Crystal & System & Method & Remark & Work function [eV] \\
\hline
HfSn$_2$Te$_8$Zr & nanosheet, ε$_{biax}$ = -1.5% in plane & r2SCAN & doubtful & 5.12 \\
MoNbSe$_4$ & nanosheet, ε$_{biax}$ = +2.25% in plane & r2SCAN & - & 5.70 \\
Cl$_6$CrRu & nanosheet & HSE06 & doubtful & 6.27 \\
TaInPI & sheet & rSCAN & doubtful & 3.41 \\